## ordered InP$_{0.5}$Sb$_{0.5}$ (space group P$\bar{4}$m2, #115)
PBE+D3 results
elastic constant C44: 30.41 GPa
Poisson's ratio (Hill average): 0.297
Vickers hardness (empirical estimate): 3.505 GPa
longitudinal speed of sound in a polycrystal: 3.949 km/s
transverse speed of sound in a polycrystal: 2.120 km/s
elastic Debye temperature: 225.0 K

## Pb$_{3}$ZrTi$_{2}$O$_{9}$ (space group P4mm, #99)
MACE-MPA-0 (machine-learned potential) results
elastic constant C44: 8.68 GPa
Poisson's ratio (Hill average): 0.335

## HfSnSSe$_{3}$ (space group P3m1, #156)
PET-OMat-S+D3(BJ) (machine-learned potential) results
elastic constant C44: 12.98 GPa
Poisson's ratio (Hill average): 0.237

## MoRuSi (space group P$\bar{6}$2m, #189)
PET-OMat-S (machine-learned potential) results
elastic constant C44: 97.35 GPa
Poisson's ratio (Hill average): 0.313
longitudinal speed of sound in a polycrystal: 6.562 km/s
transverse speed of sound in a polycrystal: 3.425 km/s
elastic Debye temperature: 471.6 K

## ordered Ga$_{0.5}$Al$_{0.5}$Bi (space group P$\bar{4}$m2, #115)
DFT-PBE results
remark: doubtful
elastic constant C44: 19.30 GPa
Poisson's ratio (Hill average): 0.313
longitudinal speed of sound in a polycrystal: 3.020 km/s
transverse speed of sound in a polycrystal: 1.575 km/s
elastic Debye temperature: 162.8 K

## AuPdNi2 (space group I-4m2)
EAM (force field) results
elastic constant C44: 57.33 GPa
Poisson's ratio (Hill average): 0.384

## NiInSn2 (space group P-6m2)
MACE-MPA-0 (machine-learned potential) results
elastic constant C44: 21.95 GPa
Poisson's ratio (Hill average): 0.359
longitudinal speed of sound in a polycrystal: 3.267 km/s
transverse speed of sound in a polycrystal: 1.533 km/s
elastic Debye temperature: 180.6 K

## SI2 (space group P42/mnm), on the lattice of SeI2
MACE-MPA-0+D3(BJ) (machine-learned potential) results
elastic constant C44: 2.18 GPa
Poisson's ratio (Hill average): 0.242

## InGaSSe (space group R3m)
MACE-MPA-0+D3(BJ) (machine-learned potential) results
elastic constant C44: 8.30 GPa
Poisson's ratio (Hill average): 0.240

## TiCrC (space group R3m, #160)
MACE-MPA-0 (machine-learned potential) results
elastic constant C44: 42.42 GPa
Poisson's ratio (Hill average): 0.348
longitudinal speed of sound in a polycrystal: 6.439 km/s
transverse speed of sound in a polycrystal: 3.109 km/s
elastic Debye temperature: 468.3 K

## Fe$_{5}$Mn$_{4}$Pt (space group P4/mmm, #123)
PET-OMat-S (machine-learned potential) results
elastic constant C44: 114.2 GPa
Poisson's ratio (Hill average): 0.344
longitudinal speed of sound in a polycrystal: 5.051 km/s
transverse speed of sound in a polycrystal: 2.460 km/s
elastic Debye temperature: 362.0 K

## ordered HgSe$_{0.2}$Te$_{0.8}$ (space group R3m, #160)
Stillinger-Weber (force field) results
elastic constant C44: 13.57 GPa

## W (space group Im$\bar{3}$m, #229)
AM05 results
elastic constant C44: 154.1 GPa
Poisson's ratio (Hill average): 0.294
longitudinal speed of sound in a polycrystal: 5.319 km/s
transverse speed of sound in a polycrystal: 2.871 km/s
elastic Debye temperature: 381.2 K
experiment: C44 = 160.7 GPa (single crystal, 300 K, adiabatic), Poisson's ratio = 0.29 (bcc), longitudinal speed of sound = 5410 m/s, transverse speed of sound = 2.9092 km/s, Debye temperature = 400 K (calorimetric, low-temperature limit)

## Cd$_{3}$Zn$_{3}$Se$_{2}$Te$_{4}$ (space group P3m1, #156)
Stillinger-Weber (force field) results
elastic constant C44: 18.70 GPa

## Li$_{2}$NbBiS$_{6}$ (space group R$\bar{3}$, #148)
MACE-MPA-0 (machine-learned potential) results
remark: doubtful: it relaxed to a cell whose proportions differ from the given one's by over 8%
elastic constant C44: 17.20 GPa
Poisson's ratio (Hill average): 0.321
longitudinal speed of sound in a polycrystal: 3.746 km/s
transverse speed of sound in a polycrystal: 1.924 km/s
elastic Debye temperature: 232.7 K

## ScInN2 (space group P-4m2)
PET-OMat-S+D3(BJ) (machine-learned potential) results
elastic constant C44: 56.22 GPa
Poisson's ratio (Hill average): 0.349
longitudinal speed of sound in a polycrystal: 6.070 km/s
transverse speed of sound in a polycrystal: 2.926 km/s
elastic Debye temperature: 396.8 K